Computed values

A C atom (bonded to H, O and 2 C; one of 4 alike) of intact adsorbed Hf(OiPr)4 on amorphous SiO2 bearing 4.1 OH groups per square nanometer (coverage 0.34 per nm²) was studied in HSE06 ΔSCF on r²SCAN+rVV10 geometries (remark: its lab check passed, but had no case like this; one small patch, and a learned potential made the glass; the surface is metastable, as it has a lower form; at best metastable, as a reacted form is lower), where its binding energy Eb of the carbon 1s level with respect to the vacuum level of the surface without adsorbates (calibrated to one measured line) equals 291.60 eV. Within rev-vdW-DF2, SiH2Cl adsorbed on Ru/Si-terminated CsCl-type RuSi(110) precovered with 12.3 F per nm² (0.97 nm² cell) (remark: the surface itself rearranges; the layer rearranges into a lower form than its reference; an adsorbed state may be short-lived; the layer has a lower arrangement that the search missed; may include a further rebuilding of the surface) is found to have a smallest bond length between Si of the adsorbate and Ru of the surface of 2.36 angstrom, a smallest bond length between H of the adsorbate and Ru of the surface of 1.67 angstrom, a longest Si–H bond in the adsorbed species of 1.78 angstrom and a Si–Cl bond distance in the adsorbate of 2.09 angstrom. Within PBEsol on HSE06 geometries, the F-Ge pair (F_O–Ge_Zr) in baddeleyite (zirconium dioxide) (charge 0, spin 1/2, on the O site with 3 Zr at a mean 2.09 Å, about C1 symmetry, nucleus: Zr with 7 O at 2.06 to 2.28 Å, 3.74 Å from the atom with the most spin) (remark: this charge is never the stable one; the isotropic part is numerically unsure by about 3 MHz; the isotropic part lacks core polarization) is found to have an isotropic component of the ⁹¹Zr hyperfine tensor of -4.46 MHz. Zn at the Σ13 (431)[-111] STGB in fcc Cu (one solute atom per 0.98 nm²) was studied in RPBE (remark: the same calculation in r2SCAN missed its lab check), where its E_seg,min (from a bulk Cu substitutional site, negative if bound) equals -0.18 eV. regular silicon-oxygen bond near the interface of amorphous Y2O3 on amorphous SiO2 (0.7 Å into the amorphous SiO2 from interface 1, total charge 0, reaction: Si-O + H2 → Si-H + H-O) was studied in r²SCAN+rVV10 + transition-state theory with a kT/h prefactor (remark: one path at one site in one model; may include a change elsewhere in the stack; not checked against measurements), where its lg(kf/s⁻¹), ZPE-corrected, at 125 °C equals -3.8, its lg(kf/s⁻¹), ZPE-corrected, at 400 °C equals 3.3, its log10 of the ZPE-corrected reverse rate constant in s⁻¹ at 125 °C equals -3.0 and its log10 of the ZPE-corrected reverse rate constant in s⁻¹ at 400 °C equals 3.7. The reaction 1/2 O2(g) → O(surface) on diamond(100)-(2×1), with one H on each dimer atom, after adsorbing 1.0 O per nm² (1.01 nm² cell) was studied in rev-vdW-DF2//r²SCAN+rVV10 (remark: r2SCAN+rVV10 missed its lab check on metals; a rebuilt layer, which a real surface needn't reach), where its average reaction energy from zero to this coverage equals -1.68 eV. Within r2SCAN, a Zn atom (bonded to 4 O; 3.45 Å from the defect) at interstitial H (charge -1; as H on metal; nearest metals Ga at 1.6 Å, Zn at 1.8 Å, Ga at 3.1 Å, In at 3.2 Å and Ga at 3.3 Å) in a-In–Ga–Zn–O with cation ratio In:Ga:Zn = 1:3:2 (remark: not checked against measurements; a learned potential made the glass; usually not the lowest form at this charge; without the cell's charged background, about 0.2 eV higher per unit of positive charge; with the core hole its sign may differ) is found to have an initial-state Zn 1s core-level shift (CLS) from the mean Zn binding energy in the defect-free film of 0.28 eV and a Zn 1s binding energy shift in the initial-state approximation, relative to the same atom without the defect of -0.05 eV. Within harmonic transition-state theory on rev-vdW-DF2, the surface reaction of adsorbed WOF4 with adsorbed H, giving adsorbed WOF3 and HF, on Si-terminated tetragonal WSi2(112) carrying 7.2 pre-adsorbed H per nm² (1.24 nm² cell) (remark: this method missed its lab check on clean surfaces' barriers; the layer rearranges into a higher form than its reference, and a lower one may exist; may be too fast, as any rise to the separated fragments isn't counted) is found to have a log10 of the forward rate coefficient in s⁻¹ per surface site at 200 °C, for unit coverages of the reactants of -0.9, a log10 of the forward rate coefficient in s⁻¹ per surface site at 300 °C, for unit coverages of the reactants of 1.6 and a log10 of the forward rate coefficient in s⁻¹ per surface site at 400 °C, for unit coverages of the reactants of 3.3. The Al-P pair (Al_Si–P_Si) in hafnon (hafnium silicate) (charge -1, spin 1/2, about C1 symmetry, nucleus: O with 1 P at 1.68 Å and 2 Hf at 2.12 to 2.20 Å, 1.68 Å from the atom with the most spin) was studied in PBEsol on HSE06 geometries (remark: this charge is never the stable one), where its a_iso(¹⁷O) equals -131 MHz, its anisotropic ¹⁷O hyperfine coupling constant b (A∥ = a + 2b) equals -24.8 MHz, its ¹⁷O NQCC equals -4.04 MHz and its spin density integrated over the atom's Voronoi cell equals 0.162 electrons. Within optB88-vdW//rev-vdW-DF2, the reaction Ir(cod)(Cp)* → Ir(cyclo[CCHCHCHCH])(cod)* + H* on Ir(211) precovered with 5.5 H per nm² (1.82 nm² cell, cod: 1,5-cyclooctadiene) (remark: the same calculation in rev-vdW-DF2 missed its lab check on clean surfaces' barriers; the barrier may be far too high, as the path may not begin at the reactant's lowest pose; the clean surface's value is doubtful) is found to have a ΔETS relative to the clean surface (gas-phase reference for both) of 1.00 eV. Within r²SCAN+rVV10, a 6-atom Re cluster on monolayer MoTe2 (lowest flat-lying form) is found to have a shortest intracluster Re–Re distance of 2.24 angstrom, a shortest interatomic distance to Te in the surface of 2.60 angstrom, a Σq_Bader over the cluster atoms of 0.32 e, a net Hirshfeld spin moment of the cluster of 2.7 μB and an E_adh, frozen free-cluster reference (positive = bound) of 5.27 eV. Within HSE06, Ni on Ge's site in diamond-cubic Ge [Fd-3m] (in its lowest form at each charge) (remark: the spin is unsure) is found to have a relaxation volume in charge state 0 of -6.8 Å3, a biaxial strain coefficient of the defect formation energy ((001) plane, tensile positive), lowest value over all orientations, charge state 0 of 22 meV/%, a maximum dE_f/dε over defect orientations for biaxial tensile strain in the (001) plane, charge state 0 of 76 meV/%, a minimum ∂E_form/∂ε over orientations, uniaxial tension along [110] with lateral relaxation, charge state 0 of -4 meV/% and a highest slope of formation energy vs. tensile strain among defect orientations, uniaxial stress along [110], charge 0 of 78 meV/%.